Calculations on SrCaB2O5 (Pbca) with DFT-r2SCAN yield an elastic modulus c11 of 110 GPa, an elastic modulus c12 of 66.8 GPa, an elastic modulus c13 of 32.7 GPa, an elastic modulus c22 of 183 GPa, an elastic modulus c23 of 57.7 GPa and an elastic modulus c33 of 138 GPa.
With r²SCAN+rVV10, we obtain for Sc3Te4 (R3m) an elastic modulus c11 of 79.9 GPa, an elastic modulus c12 of 21.9 GPa, an elastic modulus c13 of 17.1 GPa, an elastic modulus c33 of 48.1 GPa, an elastic modulus c44 of 10.2 GPa and an elastic modulus c14 of -0.1 GPa.
Calculations on Ba6RhO2 (C2/m) with r²SCAN+rVV10 yield an elastic modulus c11 of 18.6 GPa, an elastic modulus c12 of 3.9 GPa, an elastic modulus c13 of 8.2 GPa, an elastic modulus c22 of 29.5 GPa, an elastic modulus c23 of 7.1 GPa and an elastic modulus c33 of 25.9 GPa.
With DFT-r2SCAN, we obtain for Sr3P4O13 (P-1) an elastic modulus c11 of 126 GPa, an elastic modulus c12 of 39.1 GPa, an elastic modulus c13 of 44.4 GPa, an elastic modulus c22 of 93.8 GPa, an elastic modulus c23 of 42.1 GPa and an elastic modulus c33 of 103 GPa.
Calculations on Ga3Au8La3 (C2/m) with DFT-r2SCAN yield an elastic modulus c46 of -5.3 GPa.
Calculations on RhMnO4 (I4_1md) with r²SCAN+U yield an elastic modulus c11 of 501 GPa, an elastic modulus c12 of 30.6 GPa, an elastic modulus c13 of 164 GPa, an elastic modulus c33 of 462 GPa and an elastic modulus c44 of 132 GPa.
Calculations on MgNi2P (Pnma) with DFT-r2SCAN yield an elastic modulus c44 of 65.6 GPa, an elastic modulus c55 of 63.6 GPa and an elastic modulus c66 of 85.5 GPa.
With DFT-r2SCAN, we obtain for ScInAs2O8 (I-4m2) an elastic modulus c11 of 254 GPa, an elastic modulus c12 of 59.0 GPa, an elastic modulus c13 of 119 GPa, an elastic modulus c33 of 368 GPa, an elastic modulus c44 of 75.8 GPa and an elastic modulus c66 of 31.1 GPa.
Calculations on In4MgLaO8 (R3m) with DFT-r2SCAN yield an elastic modulus c11 of 203 GPa, an elastic modulus c12 of 120 GPa, an elastic modulus c13 of 103 GPa, an elastic modulus c33 of 179 GPa, an elastic modulus c44 of 29.0 GPa and an elastic modulus c14 of 10.7 GPa.
Calculations on CoMnMo (Imma) with DFT-r2SCAN yield an elastic modulus c44 of 162 GPa, an elastic modulus c55 of 153 GPa and an elastic modulus c66 of 126 GPa.
Calculations on OsBr4 (Pbca) with r²SCAN+rVV10 yield an elastic modulus c11 of 50.1 GPa, an elastic modulus c12 of 8.5 GPa, an elastic modulus c13 of 8.8 GPa, an elastic modulus c22 of 28.1 GPa, an elastic modulus c23 of 6.6 GPa and an elastic modulus c33 of 34.1 GPa.
Calculations on ScHf2Zr4Ti (P4/mmm) with DFT-r2SCAN yield an elastic modulus c11 of 119 GPa, an elastic modulus c12 of 74.9 GPa, an elastic modulus c13 of 76.4 GPa, an elastic modulus c33 of 115 GPa, an elastic modulus c44 of 52.9 GPa and an elastic modulus c66 of 49.9 GPa.